DFT results

Compound & Space group & System & Method & Remark & Calculated bandgap [eV] & lab value \\
\hline
Sc2RuSn & P4/mmm & (110) surface, 6.8 Å film & hybrid DFT (HSE06) & - & 0.00 & - \\
ZrTi3Ge2 (100) surface & I4mm, #107 & 3.7-Å-thick slab & HSEsol & - & 0.00 & - \\
Mg4Zr5 (100) surface & I4/mmm, #139 & 18.8-Å-thick slab & hybrid DFT (HSE06) & - & 0.00 & - \\
TiCrN (100) surface & P4/nmm, #129 & 4.4-Å-thick slab & DFT (r2SCAN) & doubtful & 0.00 & - \\
ScNbGe & P4/nmm & (001) surface, 22.1 Å film & DFT (r2SCAN) & - & 0.00 & - \\
zinc indium selenide & P3m1, #156 & 2D form, 2-layer stack & DFT (LDA) & - & 0.00 & bulk ZnIn2Se4 (phase not stated): band gap = 1.82 eV (single crystal, photoelectric measurements) \\
Mn2FeNi & I-4m2, #119 & - & DFT (r2SCAN) & - & 0.00 & - \\
SrCa3Zn (010) surface & Cm, #8 & 4.1-Å-thick slab & hybrid DFT (HSE06) & - & 0.00 & - \\
TaPdZn2 & P4/mmm & (110) surface, 8.1 Å film & DFT (PBEsol) & - & 0.00 & - \\
BaSn2O3 (001) surface & Imma, #74 & 15.4-Å-thick slab & hybrid DFT (HSE06) & - & 1.61 & - \\
Li2CdSiSeS2Te & P1, #1 & - & EV93 & - & 2.31 & - \\
LaPdHg (10-10) surface & P-62m, #189 & 13.4-Å-thick slab & rev-vdW-DF2 & - & 0.00 & - \\
Zr4Ir3Co & Pm & - & DFT (LDA) & - & 0.00 & - \\
Hf5Co4Pd (101) surface & P4/mmm, #123 & 9.2-Å-thick slab & hybrid DFT (HSE06) & - & 0.00 & - \\
Ir7Rh2 (11-20) surface & P-31m, #162 & 7.0-Å-thick slab & vdW-DF2 & - & 0.00 & - \\
TlCoBiCl6 (11-20) surface & P312, #149 & 13.4-Å-thick slab & HISS & - & 4.82 & - \\
Zr2Ga & P6_3/mmc, #194 & - & HSE12s & - & 0.00 & Zr2Ga (C16, I4/mcm): band gap = 0 eV (a metal, no gap) \\
CuIrS2 & P2_1/m, #11 & - & PBEsol+U & - & 0.72 & - \\
RbNaCdO2 & C2/c & - & HSE12s & - & 2.77 & - \\
LaCoNiAs2 & I-4m2 & (100) surface, 8.1 Å film & hybrid DFT (HSE06) & - & 0.00 & - \\
Y6AsSe5 & C2/m, #12 & - & HSE12s & - & 0.00 & - \\
Zr4Rh4SbAs3 & P-43m, #215 & - & hybrid DFT (HSE06) & - & 1.65 & - \\
Au4AgSn & C2/m & (100) surface, 9.6 Å film & hybrid DFT (HSE06) & - & 0.00 & - \\
Ca4ZnCdSi2 & P4/mmm, #123 & - & hybrid DFT (HSE06) & - & 0.00 & - \\
OsGa2 (001) surface & Fddd, #70 & 4.3-Å-thick slab & DFT (PBEsol) & - & 0.00 & - \\
CsNaPtAs2 & Cmcm, #63 & - & HISS & - & 1.79 & - \\
BaSr4O5 (010) surface & C2/m, #12 & 3.7-Å-thick slab & HISS & - & 3.50 & - \\
Sn6SiGe3 & Imm2, #44 & - & hybrid DFT (HSE06) & - & 0.00 & - \\
InGaS2 & Cm, #8 & 2D form, 2-layer stack & DFT (LDA) & - & 1.71 & - \\
V3Cr2Ru (110) surface & P4/mmm, #123 & 8.2-Å-thick slab & DFT (r2SCAN) & - & 0.00 & - \\
Ag2PbMnCl6 & R-3, #148 & - & HISS & - & 4.72 & - \\
Ta2W2O11 & R-3m, #166 & 2D form, 1 layer thick & HISS & - & 5.22 & - \\